Computed values

Task: estimate the revTPSS result for In3 S6 Sc1 (space group R32, rhombohedral) (R32-ordered, unlike-pair fraction 50%) (remark: doubtful: it includes the strain energy of another functional's geometry).
Answer: ΔE vs. R3 order 2.357 meV/atom

Task: estimate the rev-vdW-DF2 result for SiGeSb2Se6 (space group R-3) (R-3 order with 0% unlike pairs).
Answer: ΔE vs. R3 order 1.562 meV/atom

Q: What does HSE06 give for Cd2 Ge1 O6 Si1 (space group R$\bar{3}$, rhombohedral) (R$\bar{3}$-ordered, unlike-pair fraction 100%)?
A: The ΔE vs. R3 order is 0.579 meV/atom.

Q: What does r2SCAN+D3(BJ) give for S6 Sn1 Ti1 Zr1 (space group R$\bar{3}$, rhombohedral) (R$\bar{3}$-ordered, unlike-pair fraction 0%)?
A: The ΔE vs. R3 order is -10.20 meV/atom.

Q: What does LDA give for As3 Cl3 S2 Se1 (space group P1, triclinic) (P1-ordered, unlike-pair fraction 33%) (remark: doubtful: it includes the strain energy of another functional's geometry)?
A: The ΔE vs. R3 order is 108.7 meV/atom.

Task: estimate the HSE06 result for Mo3IrPtAl3 (space group P3) (P3 order with 50% unlike pairs) (remark: doubtful: it includes the strain energy of another functional's geometry).
Answer: ΔE vs. R3 order -4.673 meV/atom